First-principles data

compound  symmetry  case  experimental value  functional  result
hexagonal TaN (tantalum nitride)  #186  -  -  r²SCAN+SOC  N(E) within ~0.2 eV of E<sub>F</sub> 0.189 states/eV per atom
cubic AlTi<sub>3</sub>C  #221  -  -  rSCAN  N(E) within ~0.2 eV of E<sub>F</sub> 0.568 states/eV per atom
body-centered cubic titanium  -  -  band gap 0 eV (β (bcc), metallic, no gap)  r²SCAN+D3(BJ)-ATM  calculated E<sub>g</sub> 0.0 eV
tetragonal SnTiCa<sub>2</sub>O<sub>6</sub>  #123  at 3 GPa  -  PET-OMat-S (machine-learned potential)  volume 12 Å^3/atom